Calculated properties

Sr2Rh9B6 (P6/mmm) was studied in r2SCAN meta-GGA, where its energy width ΔE of the hyperbolic window equals 0.00 eV and its mean ε2 over 800–2500 nm (interband only, no Drude term) equals 19.